* interstitial O in loosely packed, low-density amorphous InGaZnO₄ (5.53 g/cm³), site hosting a peroxide anion at net defect charge 0, cation–O distances 1.94 Å (Ga) and 2.19 Å (In) for one atom, 2.02 Å (Ga) and 2.14 Å (In) for the other: DFT (r2SCAN) (remark: a learned potential made the glass; not checked against measurements, and a related check on crystals missed; a single hole may be bound too weakly; one site in one model) charge-state transition level (−1/0) under the CBM 0.80 eV, charge-state transition level (−2/−1) under the CBM 1.12 eV, acceptor ionization energy (−1/0) 0.45 eV, charge-state transition level (−2/−1) referenced to the VBM 0.13 eV